SevenNet-l3i5 (machine-learned potential) predicts that Mn<sub>5</sub>Fe<sub>3</sub> (space group R32, rhombohedral) (remark: doubtful: the cell and its end members may not have kept one structure) has a mixing energy relative to Mn and Fe in the Pm-3n structure of 61.17 meV per atom.